{"formula": "La4Pd2Sn5", "sg": "C2/m", "case": "(110) facet, 4.3 Å film", "xc": "PET-OMAD-S (machine-learned potential)", "surface energy [J/m²]": 1.0}
{"formula": "TiNbCAs", "sg": "P-3m1", "case": "(11-20) surface, 4.9 Å film", "xc": "PBEsol", "surface energy [J/m²]": 2.5}
{"formula": "Al2PSb", "sg": "R3m", "case": "(11-20) facet, 8.2 Å film", "xc": "r2SCAN", "surface energy [J/m²]": 0.6}
{"formula": "Sr2NiGe", "sg": "R3m", "case": "(11-20) facet, 6.3 Å film", "xc": "HSEsol", "remark": "doubtful: it includes the strain energy of another functional's geometry", "surface energy [J/m²]": 0.7}
{"formula": "PtAu3", "sg": "R-3m", "case": "(11-20) facet, 8.5 Å film", "xc": "r2SCAN", "surface energy [J/m²]": 1.3}
{"formula": "Ag2GeTe3", "sg": "Cmc21", "case": "(010) facet, 3.8 Å film", "xc": "PBEsol+D3(BJ)", "remark": "doubtful: it includes the strain energy of another functional's geometry", "surface energy [J/m²]": 0.5}
{"formula": "Ni8SnAs2", "sg": "P-1", "case": "(100) facet, 8.2 Å film", "xc": "HSE06", "remark": "doubtful: it includes the strain energy of another functional's geometry", "surface energy [J/m²]": 1.5}
{"formula": "BaInGe", "sg": "P3m1", "case": "(11-20) facet, 4.6 Å film", "xc": "PBEsol", "surface energy [J/m²]": 0.7}
{"formula": "Au2Ag", "sg": "Cmcm", "case": "(100) facet, 4.1 Å film", "xc": "r2SCAN", "surface energy [J/m²]": 1.1}
{"formula": "Rb2CdSnTe4", "sg": "I-42m", "case": "(100) facet, 8.8 Å film", "xc": "PET-OMAD-S (machine-learned potential)", "surface energy [J/m²]": 0.2}
{"formula": "WMoAl2N4", "sg": "P3m1", "case": "(11-20) facet, 6.0 Å film", "xc": "PBEsol", "surface energy [J/m²]": 1.8}
{"formula": "Hf4TiZn5", "sg": "P4/mmm", "case": "(110) facet, 6.8 Å film", "xc": "r2SCAN", "surface energy [J/m²]": 2.0}
{"formula": "Co2PtNi8", "sg": "C2/m", "case": "(100) surface, 12.3 Å film", "xc": "BEEF-vdW", "remark": "doubtful: it includes the strain energy of another functional's geometry", "surface energy [J/m²]": 2.6}
{"formula": "Al2BAs3", "sg": "I-4m2", "case": "(100) surface, 9.4 Å film", "xc": "PBEsol", "surface energy [J/m²]": 0.8}
{"formula": "Pt8Ag", "sg": "P-31m", "case": "(10-10) facet, 8.3 Å film", "xc": "PET-OMAD-S (machine-learned potential)", "surface energy [J/m²]": 2.2}
{"formula": "MgRh2Al", "sg": "P4/mmm", "case": "(110) facet, 4.2 Å film", "xc": "SCAN+rVV10", "remark": "doubtful: it includes the strain energy of another functional's geometry", "surface energy [J/m²]": 2.3}
{"formula": "Sc2CoSiGe", "sg": "C2/m", "case": "(010) facet, 5.9 Å film", "xc": "PBEsol", "surface energy [J/m²]": 2.1}
{"formula": "Ca3SiO4Br2", "sg": "P-1", "case": "(110) facet, 8.8 Å film", "xc": "GAM", "remark": "doubtful: it includes the strain energy of another functional's geometry", "surface energy [J/m²]": 0.5}
{"formula": "Pd2ZnIn", "sg": "Fm-3m", "case": "(110) facet, 11.1 Å film", "xc": "r2SCAN", "surface energy [J/m²]": 1.1}
{"formula": "Pt2Pd2Ni5", "sg": "C2/m", "case": "(100) facet, 10.4 Å film", "xc": "PET-OMat-S (machine-learned potential)", "surface energy [J/m²]": 2.0}
{"formula": "PrRuGe", "sg": "P4/nmm", "case": "(100) surface, 4.2 Å film", "xc": "PBEsol", "surface energy [J/m²]": 1.4}
{"formula": "HfTiTa2Ge2", "sg": "I4mm", "case": "(100) facet, 7.6 Å film", "xc": "PET-OMat-S (machine-learned potential)", "surface energy [J/m²]": 2.1}
{"formula": "NaCa3Bi2H", "sg": "Immm", "case": "(100) surface, 4.6 Å film", "xc": "HISS+SOC", "remark": "doubtful: it includes the strain energy of another functional's geometry", "surface energy [J/m²]": 0.6}
{"formula": "BaSr2Mg2In2", "sg": "R-3m", "case": "(11-20) facet, 7.8 Å film", "xc": "r²SCAN+SOC", "remark": "doubtful: it includes the strain energy of another functional's geometry", "surface energy [J/m²]": 0.6}